Simulation summary

TASK predicts that Pt2P3N (P21) (-3% uniaxial strain along [010]) has a calculated band-gap energy of 0.41 eV. DFT (LDA) predicts that K$_3$Na$_3$O$_2$S (#8) has a calculated band-gap energy of 1.19 eV. vdW-DF3-opt1 gives LaPtBr (#164) a calculated band-gap energy of 1.23 eV. hybrid DFT (HSE06) gives CdBe$_7$S$_5$Se$_3$ (#156) a calculated band-gap energy of 2.82 eV. PBEsol+U gives MgHg2Zn3S6 (P3m1) (at 2 GPa) a calculated band-gap energy of 0.85 eV. DFT (PBEsol) gives NaSrInF$_6$ (#149) (using the NaSrGaF$_6$ cell parameters) (remark: doubtful: two programs disagree under PBEsol) a calculated band-gap energy of 5.80 eV. hybrid DFT (HSE06) predicts that In3Al3P5Bi (P3m1) has a calculated band-gap energy of 0.00 eV. r2SCAN+SOC predicts that Pb$_2$HgSSe$_2$ (#44) has a calculated band-gap energy of 0.00 eV. PBE0 predicts that GaB$_2$N$_2$P (#119) (using the AlB$_2$N$_2$P cell parameters) has a calculated band-gap energy of 2.55 eV. hybrid DFT (HSE06) predicts that CdIn$_2$SnO$_6$ (#146) (uniaxial strain ε = +1.5% along [1-100]) has a calculated band-gap energy of 2.52 eV. HISS gives Hf$_2$ZrVN$_4$ (#25) (using the Hf$_2$ZrTaN$_4$ cell parameters) a calculated band-gap energy of 0.00 eV. HISS gives famatinite-type Cu$_3$AsSe$_4$ (uniaxial strain ε = +0.8% along [001]) (remark: doubtful) a calculated band-gap energy of 0.97 eV. When unstrained Cu3AsSe4 (I-42m) is measured, the band gap is 0.88 eV (298 K).